Calculated properties

With DFT-r2SCAN, we obtain for W segregated at the Σ7 (321)[-111] symmetric tilt grain boundary in fcc Ir (solute swapped for an Ir atom 0.5 Å from the plane of the boundary, one per 0.83 nm² of boundary area) (remark: this method missed its lab check) an energy change on moving the solute from a substitutional site in bulk Ir to the segregation site of 0.46 eV.

Calculations on W at the coincidence interface of Ir(111) with two sheets of graphene (one solute per 0.83 nm² of interface, 13:16 surface-cell match, rotation angle 13.9°, graphene under -0.5% and -0.5% in-plane strain) with RPBE+D4 (remark: not checked against measurements; an idealized interface, with no sites tried inside the graphene) yield an E_seg,min (from a bulk Ir substitutional site, negative if bound) of -0.35 eV.